First-principles data

CMo2N3Ta2 (space group No. 156) by r2SCAN -> formation energy from the elements -0.66 eV/atom
FeMoNiPt (space group No. 119) by PBEsol+DMFT -> max. long-lived d moment (PM state) 1.597 Bohr magnetons, largest instantaneous d-shell moment m_inst 2.269 Bohr magnetons, quasiparticle mass renormalisation 2.673
CaCl6CsSb (space group No. 149), neutral O interstitial defect (O_i), 27-atom simulation cell, with respect to the elemental phases by HSE06 -> E_f 0.72 eV
Co5Ge (space group Cmmm), neutral O interstitial, 36-atom cell by LDA -> electronic density of states near the Fermi level (within about 0.4 eV) 1.316 states/eV per atom, degree of spin polarisation around EF -39.27 %, net spin magnetic moment per cell 36.44 Bohr magnetons, max. atomic spin moment ms 1.504 Bohr magnetons
Cu13O26Sc11Ti2 (space group No. 1), far configuration by HSE06 (remark: doubtful) -> calculated largest spacing between adjacent energy levels near the Fermi level 2.306 eV
Al6Sc2Zr (space group No. 191), neutral Al-on-Zr antisite defect (Al_Zr), 54-atom simulation cell, with respect to the elemental phases by PBEsol -> E_f 1.51 eV
TaV4Ga3 (space group Immm), (010) surface, 10.3 Å film by HSE06 -> work function Φ 4.95 eV
Al3Ga2PtSc3 (space group No. 189), neutral Al interstitial (Al_i), 27-atom simulation cell, with respect to the elemental phases by PET-OMAD-S (machine-learned potential) -> E_f 3.42 eV
SrLa2Cu3Ag3 (space group P-62m) by PET-OMAD-S (machine-learned potential) (remark: doubtful: it relaxed to a cell whose proportions differ from the given one's by over 8%) -> average volume per atom 22.0 Å³/atom
theta-Al2Cu (space group No. 140), (101) face, 3.8-Å-thick slab by r2SCAN -> surface energy σ 1.26 J/m^2
Cr4Mo3V2 (space group No. 164) by PBEsol -> lowest zone-center optical phonon frequency (negative if imaginary) 154.1 cm⁻¹
CrB-type manganese monoboride, B-site C (C_B), 8.33% C doping by r2SCAN -> electronic density of states near the Fermi level (within about 0.4 eV) 0.356 states/eV per atom, degree of spin polarisation around EF 2.36 %, net spin magnetic moment per cell 23.71 Bohr magnetons, max. atomic spin moment ms 2.163 Bohr magnetons